Task: estimate the r²SCAN result for an In atom (bonded to 5 O; 3.62 Å from the defect) at interstitial H (charge -1; as a hydroxyl; nearest metals Zn at 2.4 Å, In at 2.7 Å, In at 2.8 Å, Zn at 2.9 Å and In at 2.9 Å) in reduced-density amorphous InGaZnO₄ (ρ = 4.75 g cm⁻³) (remark: such values missed their lab check, which had only other elements; a learned potential made the glass; metals trap two of the electrons, and in HSE06 such forms are almost never as stable as charge +1; includes a lasting rearrangement of the glass).
Answer: ¹¹⁵In nuclear quadrupole coupling constant (C_Q) -141 MHz and EFG asymmetry parameter η 0.68